Computed values

At the PBEsol ΔSCF on r2SCAN+rVV10 geometries level, a surface Ge atom (bonded to O and 2 Ge, and to O of the adsorbate; 1.6 Å below the adsorbate-free surface's top heavy atom) beside reacted O2 (inserted into a surface Ge-Ge bond) on Ge(100)-(2×1), with one OH and one H on each dimer, and every OH on the same side of the row (coverage 0.78 per nm²) (remark: a 3p hole stands in for the 3d one; other products may be lower) shows a Ge 3d5/2 core ionization energy (relative to the vacuum level of the surface with no adsorbate, calibrated using one experimental peak) of 34.74 eV and an EB(Ge 3d5/2) − EB(substrate Ge 3d5/2) of 0.87 eV.